Calculated properties

Q: What does PBEsol ΔSCF on r2SCAN+rVV10 geometries give for a Cl atom (in AlCl2; bonded to Al, and to Zn of the surface) of the adsorbed product of the step O-H* + AlCl3 → O-AlCl2* + HCl on hydroxylated (0001) surface of wurtzite ZnO with 5.6 bridging OH groups per nm² (0.92 nm⁻² coverage) (remark: its lab check passed, but had no case like this; the slab has an unscreened polarization field; the slab's own field lowers the top's lines by roughly 0.2 eV against the substrate's; the product may have lower forms)?
A: The BE(Cl 2p3/2) relative to E_vac of the surface prior to adsorption (single-line experimental calibration) is 202.64 eV.

Task: estimate the RPBE at r2SCAN's lattice result for a complex of the nitrogen interstitial and the oxygen interstitial in 4H-silicon carbide (4H, q = -1, Cs symmetry).
Answer: N–C bond length at the defect 1.420 Å and O–C bond length at the defect 1.433 Å

Q: What does transition-state theory on optB88-vdW//r2SCAN+rVV10 give for MoOCl4 adsorbed on α-cristobalite SiO2(101) with a surface Si-H density of 4.9 nm⁻² (simulation cell cross-section 1.63 nm²) (remark: not checked against measurements)?
A: The k_B T² d ln k_des/dT for molecular desorption at 250 °C is 0.51 eV, the log10[k_des,mol (s⁻¹)] at 150 °C is 10.6, the log10[k_des,mol (s⁻¹)] at 250 °C is 11.8, the log10[k_des,mol (s⁻¹)] at 350 °C is 12.6 and the log10[k_des,mol (s⁻¹)] at 450 °C is 13.1.

Q: What does rev-vdW-DF2//r2SCAN+rVV10 give for the etch step (*N)2SiF2 + HF(g) + H2O(g) → (*N)SiF3 + *NH + H2O(g) (HF breaking the Si-N back bond, with H2O as the proton's relay; once the site has reacted with 1 HF) on amorphous Si3N4 with 4.3 F and 4.3 NH per nm² (at the Si that starts bonded to F at 1.58, F at 1.58, N at 1.72 and N at 1.74 Å, whose 1.72 Å bond breaks, 1.16 nm² cell) (remark: r2SCAN+rVV10 missed its lab check on barriers; its edge-sharing tetrahedra may be unusually reactive; one patch of a glass that a learned potential made; one site of one small amorphous model; the saddle covers only part of the step; the surface is metastable, as it has a lower form)?
A: The E_act (adsorbed reactants → TS) is 1.15 eV, the transition-state energy relative to the separated reactants is 0.03 eV and the activation energy of the reverse reaction starting from the adsorbed products is 1.39 eV.

Task: estimate the optB88-vdW//rev-vdW-DF2 result for CH3C(CH2)OH adsorbed on the Ni/Si termination of NiSi(111) (remark: the same calculation in rev-vdW-DF2 missed its lab check).
Answer: chemisorption or physisorption energy (negative if bound) -1.75 eV and formation energy referenced to gas-phase CH4, H2O and H2 1.56 eV

Q: What does transition-state theory on r2SCAN+rVV10 give for (1-ethyl-1,4-cyclohexadiene)(ethylbenzene)ruthenium adsorbed on hydroxylated m-ZrO2(-111) with 4.5 × 10¹⁴ bridging OH/cm² (lateral cell area 1.33 nm², under 10 Pa of gas) (remark: not checked against measurements)?
A: The log10 of the fractional coverage of physisorbed or chemisorbed intact molecules in equilibrium with the gas at 250 °C, not counting reactions is -4.3.

Task: estimate the r²SCAN result for the Ru vacancy at the top of the slip by 1/3[1-100] on (0001) in Ru in P63/mmc.
Answer: V_rel (far from the fault) -4.2 Å3

Q: What does r2SCAN+rVV10//rev-vdW-DF2 give for the reaction CH3C(CH3)N* → CH3C(CH2)N* + H* on Mo(321) (remark: not checked against measurements)?
A: The energy change of the surface reaction, each species adsorbed on its own is -0.88 eV.

Q: What does HISS give for rhenium replacing silicon in zincblende SiGe (alloy with ordered site occupancy, spin-only moment 2 μ_B at charge state +1, 1 μ_B at charge state 0) (remark: this method missed its lab check)?
A: The (+/0) thermodynamic transition level above the valence band edge is 0.22 eV and the (+/0) thermodynamic transition level below the conduction band edge is 1.13 eV.

Q: What does optB88-vdW//r2SCAN+rVV10 give for an inhibitor layer of aniline (bound by aniline → C6H6N* + ½ H2) on clean Cu(110) (simulation cell cross-section 1.08 nm²) (remark: r2SCAN+rVV10 missed its lab check on layers' densities and losses)?
A: The differential reaction energy per molecule between coverages of 0 and 0.9 nm⁻² is -0.98 eV, the differential reaction energy per molecule between coverages of 0.9 and 1.9 nm⁻² is -0.66 eV, the differential reaction energy per molecule between coverages of 1.9 and 2.8 nm⁻² is -1.22 eV, the differential reaction energy per molecule between coverages of 2.8 and 3.7 nm⁻² is -1.12 eV and the differential reaction energy per molecule between coverages of 3.7 and 4.6 nm⁻² is -0.19 eV.

Q: What does r2SCAN+rVV10 on rescaled rev-vdW-DF2 geometries give for a single chlorine solute atom on a substitutional site 3.9 Å below the (100) surface of palladium (remark: the same calculation in rev-vdW-DF2 missed its lab check on pure metals)?
A: The substitution energy of Cl for Pd (Cl referenced to gas-phase HCl minus ½ H2, Pd to solid Pd) is 2.05 eV.

Q: What does r²SCAN give for an O atom (bonded to 1 In, 1 Ga and 2 Zn; 3.16 Å from the defect) at an O vacancy (charge 0; the missing O was bonded to 2 In, 1 Ga and 1 Zn; nearest metals Ga at 1.5 Å, Zn at 1.8 Å, In at 2.0 Å, In at 2.5 Å and Zn at 3.3 Å) in amorphous phase of InGaZnO4 (3 K/ps quench) (remark: not checked against measurements; a learned potential made the glass; with the core hole its sign may differ)?
A: The initial-state O 1s core-level binding energy shift relative to the O average in the defect-free film is -0.23 eV and the ΔE_B(O 1s, initial state) with respect to the same site in the defect-free cell is -0.10 eV.

Q: What does PBE0-D3(BJ) on r2SCAN+rVV10 geometries give for the reaction C=C + H2O → C(OH)-CH of one molecule with one C=C bond in hydrogenated amorphous carbon (a-C:H) with 36% H (modelled as C96H54) (at one 1.35 Å bond picked for a low transition state, with the attacked C bonded to 3 C, and the double bond's other C to 3 C at angles of 109° and 115° to the bond) (remark: the same calculation in r2SCAN+rVV10 missed its lab check on reaction energies; the glass is a bond-switching model)?
A: The energy of reaction from the separated gas molecule and glass, negative when energetically favored is 0.21 eV.

Task: estimate the RPBE ΔSCF on r2SCAN+rVV10 geometries result for a surface Rh atom (bonded to H and 9 Rh, and to Ge of the adsorbate; 0.1 Å above the adsorbate-free surface's top heavy atom; one of 3 alike) beside reacted GeH4 (split into GeH (on Rh) and 3 × H (on Rh)) on clean Rh(111) (1.01 nm⁻² coverage) (remark: its lab check passed, but had no case like this; other products may be lower).
Answer: Fermi-referenced Rh 3d5/2 XPS binding energy calibrated to a single measured peak 307.01 eV and Rh 3d5/2 core-level shift with respect to the substrate line -0.21 eV

Task: estimate the r2SCAN-D4//ωB97X-D3(BJ) result for the gas-phase ion-pair formation e⁻ + AlClBr2 → AlBr2⁺ + Cl⁻ + e⁻ (remark: not checked against measurements).
Answer: thermochemical threshold at 0 K 8.90 eV

Q: What does HSE06-D3(BJ)//r2SCAN+rVV10 give for the etch step *HfF4 + HF(g) → *HfF4-F + H (on 1 O) (HF splitting its H-F bond) on amorphous HfO2 with 6.7 F per nm² (at a site where one Hf atom starts bonded to O at 1.96, O at 2.03, O at 2.03, F at 2.16, F at 2.18, F at 2.25, F at 2.43 Å, 1.19 nm² cell) (remark: not checked against measurements; a barrierless path may exist; a higher saddle may lie on the way; one patch of a glass that a learned potential made; one site of one small amorphous model; other bonds change too; the product isn't quite the equation's; the saddle covers only a later part of the step; the saddle covers only part of the step; the surface is metastable, as it has a lower form)?
A: The E_a,rev is 0.09 eV.